How well do first-principles methods describe TaBe12 (I4/mmm)?

Young's modulus. Calculations give 335 GPa with r²SCAN, 316.4 GPa with PET-OMat-S (machine-learned potential) and 319.7 GPa with PBE. Measurements give 310 GPa (266 K).

Density. Calculations give 4.238 g/cm³ with PBE, 4.281 g/cm³ with PBEsol and 4.29 g/cm³ with r²SCAN. Experiment gives 4.18 g/cm³ (given as specific gravity), 4.1 g/cm³, 4.2 g/cm³ (ceramic, 298 K) and 4.182 g/cm³ (X-ray density).

Lattice constant a. Calculations give 7.302 Å with r²SCAN, 7.299 Å with PBEsol and 7.31 Å with PBE. Experiment gives 7.322 Å (ThMn12 type, X-ray diffraction).

Band gap. Calculations give 0.00 eV with LDA, 0.00 eV with PBEsol, 0.00 eV with r2SCAN+rVV10, 0.00 eV with PBE, 0.00 eV with WC, 0.00 eV with RPBE, 0.00 eV with r²SCAN and 0.00 eV with LAK. Experiment gives 0 eV (metallic, no gap).

Lattice constant c. Calculations give 4.205 Å with r²SCAN, 4.197 Å with PBE and 4.199 Å with PBEsol. In the lab it is 4.267 Å (ThMn12 type).